First-principles data

r2SCAN+rVV10 predicts that a SnS-type SiGeSeTe monolayer in which Si and Te sit on the upper side and Ge and Se on the lower side (polar initial guess, then relaxed) (remark: not checked against measurements; the polarization's branch is taken from another method; another form is lower than the polar one) has an in-plane 2D polarization of 457 pC/m and an effective charge of a metal atom over its polar displacement of 5.9 e.